Computed values

Formula & Space group & Theory & Theoretical band gap [eV] \\
\hline
NaCrTe$_2$ & P$\bar{3}$m1, No. 164 & HSE06 & 0.82 \\